With PBEsol ΔSCF on r2SCAN+rVV10 geometries, we obtain for a surface Si atom (bonded to O and 2 C, and to O of the adsorbate; 1.5 Å below the adsorbate-free surface's top heavy atom) beside reacted 2,2,6,6-tetramethyl-3,5-heptanedione (enol) (turned into C12H23O2 (with CH3 from the slab, on Si)) on a-SiO2 with 2.1 OSiMe3/nm² and 2.1 OH/nm² (coverage 0.69 per nm²) (remark: its lab check passed, but had no case like this; one small patch, and a learned potential made the glass; the surface is metastable, as it has a lower form; other products may be lower) a Si 2p3/2 binding energy (referenced to the vacuum level of the adsorbate-free surface, calibrated to one measured line) of 106.11 eV and a Si 2p3/2 chemical shift referenced to the substrate's own Si 2p3/2 line of -2.02 eV.

With r2SCAN ΔSCF on r2SCAN+rVV10 geometries, we obtain for a surface Si atom (bonded to 4 Ni and Si, and to Zn of the adsorbate; 0.1 Å below the adsorbate-free surface's top heavy atom) beside intact adsorbed ZnEt2 on bare NiSi(010), in the setting Pnma, whose b is the shortest axis (coverage 0.44 per nm²) (remark: its lab check passed, but had no case like this; the thin slab distorts; the surface is metastable, as it has a lower form; at best metastable, as a reacted form is lower) a Si 2p3/2 core-level binding energy relative to EF (calibrated against one experimental peak) of 99.27 eV, a Si 2p3/2 chemical shift referenced to the substrate's own Si 2p3/2 line of -0.30 eV, an initial-state contribution to the Si 2p3/2 core-level shift relative to the substrate peak of -0.06 eV and a Si 2p3/2 final-state shift vs. the substrate line of -0.24 eV.

Calculations on a surface Si atom (bonded to 2 Ge, and to 2 O of the adsorbate; 1.2 Å below the adsorbate-free surface's top heavy atom) beside reacted O2 (split into O (on Si) and O (on Ge and Si)) on clean p(2×2)-reconstructed Si0.5Ge0.5(100) surface with asymmetric dimers (coverage 0.82 per nm²) with r2SCAN ΔSCF on r2SCAN+rVV10 geometries (remark: one random arrangement of the alloy; other products may be lower) yield a Si 2p3/2 binding energy (referenced to the vacuum level of the adsorbate-free surface, calibrated to one measured line) of 105.74 eV, a Si 2p3/2 chemical shift referenced to the substrate's own Si 2p3/2 line of 1.53 eV, an initial-state contribution to the Si 2p3/2 core-level shift relative to the substrate peak of 1.03 eV and a Si 2p3/2 final-state shift vs. the substrate line of 0.50 eV.

With r2SCAN ΔSCF on r2SCAN+rVV10 geometries, we obtain for a surface Si atom (bonded to 4 N; 0.6 Å below the adsorbate-free surface's top heavy atom) beside reacted MoF6 (split into F3Mo (on N) and 3 × F (on Si)) on clean β-Si3N4(0001) slab (coverage 0.67 per nm²) (remark: its lab check passed, but had no case like this; the surface is metastable, as it has a lower form; other products may be lower) a Si 2p3/2 binding energy (referenced to the vacuum level of the adsorbate-free surface, calibrated to one measured line) of 107.63 eV, a Si 2p3/2 chemical shift referenced to the substrate's own Si 2p3/2 line of 0.82 eV, an initial-state contribution to the Si 2p3/2 core-level shift relative to the substrate peak of 1.12 eV and a Si 2p3/2 final-state shift vs. the substrate line of -0.30 eV.